Computed values

We ran HSE06 on the Ga_Si-B_C complex in 4H-SiC (4H polytype, charge -1, spin 1/2, on the hexagonal site of Si and the quasi-cubic site of C, about Cs symmetry, nucleus: C with 3 Si at 1.85 to 1.86 Å and 1 Ga at 1.98 Å, 3.28 Å from the atom with the most spin, mean of 2 alike) and found that its isotropic ¹³C hyperfine coupling constant is 10.3 MHz, its axial component b of the carbon-13 hyperfine tensor (A∥ = a + 2b) is 5.81 MHz, its site spin magnetisation (Voronoi-cell integration) is 0.053 electrons, its N_s↑ − N_s↓ in the atom's PAW sphere is 0.003 electrons and its integrated p spin density inside the atomic PAW sphere is 0.029 electrons. We ran r²SCAN on HSE06 geometries on a Na_C center in diamond (C) (charge -1, spin 1, about C2v symmetry, nucleus: C with 4 C at 1.47 to 1.55 Å, 1.47 Å from the atom with the most spin, mean of 6 alike) (remark: in a test radical the isotropic part was over 25% off the all-electron value) and found that its isotropic ¹³C hyperfine coupling constant is -11.1 MHz and its axial component b of the carbon-13 hyperfine tensor (A∥ = a + 2b) is -0.55 MHz. When the Cu_i-C_O complex in alpha-Al2O3 (charge 0, spin 1/2, about C1 symmetry, nucleus: C with 4 Al at 1.90 to 1.99 Å and 1 Cu at 1.91 Å, part of the defect, 1.91 Å from the atom with the most spin) is calculated with r²SCAN on HSE06 geometries (remark: in a test radical the isotropic part was over 25% off the all-electron value), the isotropic ¹³C hyperfine coupling constant is 27.8 MHz and the axial component b of the carbon-13 hyperfine tensor (A∥ = a + 2b) is 33.9 MHz.